First-principles data

Task: estimate the r2SCAN result for a (110)-oriented surface of Mg2Ir5ZnB2 [P4/mbm].
Answer: E_surf 1.90 J/m2

Q: What does r2SCAN+rVV10 give for La2SnTe [R-3m]?
A: The atomic volume is 35.0 Å³/atom.

Task: estimate the r2SCAN+rVV10 result for As2Se5 [Fdd2] (remark: with most of the surface rearranged).
Answer: Wulff shape flatness 1.08

Task: estimate the r2SCAN result for La2Ru2Sn [C2/c].
Answer: net spin moment 0.00 μB per atom